First-principles data

compound, symmetry, system, method, remark, result
chalcopyrite silver indium telluride, -, "phosphorus incorporated on the silver sublattice, x_P = 12.5%", DD-r2SCANH, -, calculated highest occupied to lowest unoccupied eigenvalue gap 0.540 eV
Ga₄AlSb₅, "I4̄m2, no. 119", -, PET-OMAD-S (machine-learned potential), -, C44 35.61 GPa; Poisson's ratio (Hill) 0.265; Vickers hardness (empirical model) 4.058 GPa; polycrystalline longitudinal sound velocity 3.983 km s⁻¹; isotropic aggregate V_S 2.251 km s⁻¹; Debye temperature from elastic constants 243.6 K
CePtIn (101̄0), "P6̄2m, no. 189", slab thickness = 6.5 Å, DFT-HSE06, -, work function Φ 2.89 eV
Co₅Pd₃, "R3m, no. 160", -, r2SCAN+rVV10, doubtful: it includes the strain energy of another functional's geometry, heat of formation 0.06 eV per atom
TiVInC, P63mc, "(11-20) surface, 7.6 Å film", r2SCAN+rVV10, -, work function Φ 3.74 eV
TiRh₂Al₈, "Immm, no. 71", -, DFT-r2SCAN, -, unit-cell edge length a 3.911 Å; b 7.531 Å; lattice parameter c 11.43 Å
SrB2C2, P4/mbm, -, DFT-r2SCAN, -, unit-cell edge length a 5.391 Å; lattice parameter c 4.097 Å; volumetric mass density 3.717 g/cm^3; mean nearest-neighbour (NN) spacing 1.809 Å; shortest interatomic distance d_min 1.540 Å
CuIn2, I41/acd, "neutral In vacancy (11-fold site), 24-atom cell, Cu-rich", DFT (LDA), doubtful: it includes the strain energy of another functional's geometry, E_f 1.22 eV
Ni₇GaAs₂ (100), "I4/mmm, no. 139", slab thickness = 3.6 Å, DFT-HSE06, doubtful: it includes the strain energy of another functional's geometry, specific surface energy 1.55 J/m^2
HgSnSe, "P3m1, no. 156", -, DFT-HSE06, -, volume per atom 29.9 Å³ per atom
SrAg5Se4, Immm, "(100) surface, 8.4 Å film", MVS, -, IP 4.76 eV
Ti₅Ge₃, "P6₃/mcm, no. 193", "niobium incorporated on the titanium sublattice (8-fold site), on 1 of 20 sublattice sites", DFT-r2SCAN, -, N(E) within ~0.4 eV of E_F 0.668 states/eV per atom
Ca₄PbTe₅ (100), "I4/mmm, no. 139", slab thickness = 4.5 Å, DFT (LDA), doubtful: it includes the strain energy of another functional's geometry, specific surface energy 0.60 J/m^2
sodium hexachloropalladate(IV), "R3̄, no. 148", "two-dimensional crystal, 3L", DFT (LDA), -, E_vac − E_CBM 6.24 eV
BaFeRhAs₂, "I4̄m2, no. 119", "neutral rhodium-on-arsenic antisite defect, 25 atoms per supercell, pure elements as reference", MACE-MPA-0 (machine-learned potential), -, E_f 1.97 eV
Al₁₂Si (001), "Im3̄, no. 204", slab thickness = 11.4 Å, rev-vdW-DF2, doubtful: it includes the strain energy of another functional's geometry, specific surface energy 1.00 J/m^2
Ba₂SrSeO₆ (110), "Fm3̄m, no. 225", slab thickness = 5.9 Å, BLYP, -, IP 3.44 eV
WRh₅, "P6̄2m, no. 189", "neutral tungsten monovacancy, supercell of 36 atoms", DFT-r2SCAN, -, mean outward NN displacement Δr around the defect 0.011 Å; greatest distance moved by any host atom 0.040 Å
Pb6S2Se3Te, P-3m1, "neutral Se vacancy (site 1 of 2), 48-atom cell, from the pure elements", DFT-PBEsol, -, E_f 2.10 eV
Sc₃CoPd₂, "P4/mmm, no. 123", "nickel incorporated on the cobalt sublattice, on 1 of 4 sublattice sites", DFT-PBEsol, -, N(E) within ~0.4 eV of E_F 0.671 states/eV per atom; spin polarization around the Fermi energy -0.35 %; largest atomic spin magnetic moment 0.697 μB
Sc₃Rh₂In₃, "P6̄2m, no. 189", -, DFT-PBEsol, -, volume per atom 19.2 Å³ per atom
orthorhombic perovskite yttrium indium oxide (001), -, slab thickness = 8.2 Å, DFT-PBEsol, -, calculated E_g (direct) 1.994 eV
Ta₂MoPd (110), "P4/mmm, no. 123", slab thickness = 6.9 Å, HSEsol, doubtful: it includes the strain energy of another functional's geometry, specific surface energy 2.61 J/m^2
Mg₂InCr₃S₈, "R3̄m, no. 166", "zinc incorporated on the chromium sublattice, on 1 of 6 sublattice sites", r2SCAN+rVV10, not the ground state, cell spin magnetic moment 14 μB; largest atomic spin magnetic moment 2.908 μB